Calculated properties

Q: What does RPBE give for a (110)-oriented surface of cubic Co₂TiGe (space group Fm3̄m, cubic) (remark: on (110), next to Co and Ti)?
A: The RPBE energy of NH₃ fragments coadsorbed on neighboring sites is -1.39 eV.

Q: What does RPBE give for a (101)-oriented surface of orthorhombic BaSrSb₃ (space group Pnna, orthorhombic) (remark: on (101), N next to Ba and Sr, H to Sb)?
A: The RPBE energy of NH₃ fragments coadsorbed on neighboring sites is 0.32 eV.